| formula | symmetry | system | method | remark | result |
|---|---|---|---|---|---|
| MnP-type rhodium monoarsenide | - | (100) facet, 8.4 Å slab | r²SCAN | - | work function φ 4.9 eV |
| ScZr4 | C2/m | neutral Sc-on-Zr antisite, 30-atom cell, Sc-rich | HSE06 | doubtful: it includes the strain energy of another functional's geometry | formation enthalpy 0.0 eV |
| BiSbSe2Cl2 | Pm, no. 6 | - | MACE-MPA-0+D3(BJ) (machine-learned potential) | - | mean atomic volume 29 Å^3/atom |
| Zn4Al | R-3m, no. 166 | (0001) facet, 10.9 Å slab | HSEsol | - | calculated energy band gap 0.0 eV |
| Ti5NbAl2C4 | P3m1 | - | HSE06 | - | D(E) averaged from about 0.4 eV below to about 0.4 eV above E_F 0.257 states/eV per atom |
| In2Ga2P3As | Fmm2, no. 42 | Va_As⁰, cell size N_atoms = 32 | PBEsol | doubtful: the moment doesn't fit the electron count, so bands are partly filled on this k-mesh | total spin moment per cell 0.776 μB; maximum local spin moment 0.072 μB |
| Rb2LiTiCl6 | P-3m1, no. 164 | (10-10) facet, 12.1 Å slab | PBEsol | - | net magnetization 0.1 μB per atom |
| ReB2-type ruthenium diboride | - | - | HSE06 | - | D(E) averaged from about 0.2 eV below to about 0.2 eV above E_F 0.216 states/eV per atom |
| titanium sesquioxide | Immm, no. 71 | Zr_Ti, 25% Zr substitution | r²SCAN | - | D(E) averaged from about 0.4 eV below to about 0.4 eV above E_F 0.536 states/eV per atom |
| Mg2Cd3Se2Te3 | Imm2 | - | PET-MAD-S 1.6+D3(BJ) (machine-learned potential) | - | compression modulus 42 GPa |
| LaAu2Ge2 | P4/nmm, no. 129 | O_i⁰, cell size N_atoms = 40 | HSE06 | - | D(E) averaged from about 0.4 eV below to about 0.4 eV above E_F 0.277 states/eV per atom |
| Y4RhAl | F-43m, no. 216 | Tl_Al, site fraction 1/4 | MS0 | doubtful: it includes the strain energy of another functional's geometry | substitution energy E_sub -0.4 eV |
| CdPbO3 | R-3, no. 148 | (10-11) facet, 9.3 Å slab | mBEEF | doubtful: it includes the strain energy of another functional's geometry | surface energy γ 1.0 J m⁻² |
| Co6Pd2FeNi | Amm2 | - | MACE-MPA-0 (machine-learned potential) | - | polycrystalline shear modulus in the Voigt-Reuss-Hill approximation 58.07 GPa; polycrystalline Young's modulus (Hill) 156.7 GPa; highest phonon frequency at q = 0 for the cell used in the calculation 242.7 cm⁻¹; mixing enthalpy with respect to Cmcm Co3PdNi and Cmcm Co3PdFe 4.471 meV per atom; isotropic Poisson ratio (VRH) 0.350; longitudinal acoustic velocity (polycrystalline average) 5.197 km s⁻¹ |
| Pd4BiAs3 | Imm2, no. 44 | (010) facet, 6.0 Å slab | HSE06 | doubtful: it includes the strain energy of another functional's geometry | surface energy γ 1.0 J m⁻² |
| Au3In2Sb | C2/m, no. 12 | H_i⁰, 36-atom supercell, referenced to the pure elements | r2SCAN+SOC | doubtful: it includes the strain energy of another functional's geometry | formation enthalpy 0.8 eV |